DFT results

Sr$_{2}$As (No. 139), bismuth at the arsenic position (Bi$_\text{As}$), 1 in 10 / vdW-DF-C09 (remark: doubtful: it includes the strain energy of another functional's geometry) / substitutional energy 0.58 eV
WCl$_{4}$ (No. 12), neutral missing chlorine atom (v$_\text{Cl}$) (site 2 of 3), 40-atom cell, Cl-rich / rVV10 / E$_{form}$ 3.22 eV
Y$_{5}$SnSe$_{4}$ (No. 87) / HISS / calculated electronic band gap 0.00 eV
Ta$_{2}$Fe$_{3}$Co, slab cut parallel to the (10$\bar{1}$0) plane, about 12 Å thick (on the ordered crystal's own axes), with Ru for the outermost Fe / LDA / D(E) averaged from about 0.2 eV below to about 0.2 eV above E$_{F}$ 1.297 states/eV per atom / spin polarization near the Fermi level -3.77 % / largest local spin magnetic moment μ$_{spin}$ 1.474 μ_B